Simulation summary

SCAN+rVV10 gives CsNa2P (cesium sodium phosphide) (Pmmn) a formation energy from the elements of -0.4 eV per atom.

SevenNet-0 (machine-learned potential) predicts that C2H6S6 (P21/c) (remark: doubtful: it includes the strain energy of another functional's geometry) has a formation energy from the elements of 0.0 eV per atom.

r2SCAN gives MgHg2SeTe2 (Immm) a formation energy from the elements of -0.4 eV per atom.

LDA gives YPd2Ge2 (yttrium palladium germanide) (I4/mmm) a formation energy from the elements of -0.9 eV per atom.

PBEsol gives B2AsSb (Aem2) a formation energy from the elements of 0.2 eV per atom.

LDA predicts that the Co-Ni-Cu compound Co3NiCu2 (P4mm) (remark: doubtful: it includes the strain energy of another functional's geometry) has a formation energy from the elements of 0.1 eV per atom.

r2SCAN gives Au2Ni2In2BiSb (Pm) a formation energy from the elements of -0.1 eV per atom.

PBEsol gives Ga6NP5 (P3m1) a formation energy from the elements of -0.3 eV per atom.

r2SCAN gives Rh4CoNiAl6 (C2/m) a formation energy from the elements of -0.9 eV per atom.

MACE-MPA-0 (machine-learned potential) gives the V-Fe compound VFe2 (Fd-3m) a formation energy from the elements of 0.0 eV per atom.

SevenNet-l3i5 (machine-learned potential) gives Y3Sc3C2 (yttrium scandium carbide) (C2/m) (C2/m ordering, 50% unlike pairs) a formation energy from the elements of -0.3 eV per atom.

HSE06 predicts that Cs2ZrClBr5 (I4mm) has a formation energy from the elements of -1.9 eV per atom.

MS2 gives PtAuAs2 (platinum gold arsenide) (P-3m1) a formation energy from the elements of -0.1 eV per atom.

r2SCAN predicts that the Tm-Pd-Pt-Bi compound Tm2PdPtBi2 (P-4m2) has a formation energy from the elements of -1.0 eV per atom.

PET-MAD-S 1.6 (machine-learned potential) gives CsRbMgPb (Ama2) a formation energy from the elements of -0.2 eV per atom.

LDA gives Ba2CoAgN (barium cobalt silver nitride) (P4/mmm) (remark: doubtful: it includes the strain energy of another functional's geometry) a formation energy from the elements of -0.4 eV per atom.

PBEsol predicts that the Y-Pt-Ag compound Y3Pt2Ag3 (P-62m) has a formation energy from the elements of -0.7 eV per atom.

r2SCAN gives the Na-Y-Zn-Ga compound NaYZn2Ga2 (P-3m1) a formation energy from the elements of -0.4 eV per atom.

AM05 gives Na2MgH4 (sodium magnesium hydride) (I4/mmm) a formation energy from the elements of -0.2 eV per atom.

PBEsol predicts that In4AlP3Sb2 (I-4m2) has a formation energy from the elements of -0.1 eV per atom.

PBEsol gives CuGeSe2 (R-3m) a formation energy from the elements of -0.1 eV per atom. Experiment gives CuGeSe2 (phase not stated) a formation enthalpy of -129 kJ/mol (298 K, EMF).

r2SCAN predicts that BeCu2PbS4 (beryllium copper lead sulfide) (I-42m) has a formation energy from the elements of -0.5 eV per atom.

r2SCAN gives Mn2Ir3Ge (manganese iridium germanide) (P63/mmc) (remark: not the ground state) a formation energy from the elements of -0.2 eV per atom.

optPBE-vdW predicts that ordered Ga0.625Al0.375Bi (Amm2) (remark: doubtful: it includes the strain energy of another functional's geometry) has a formation energy from the elements of 0.0 eV per atom.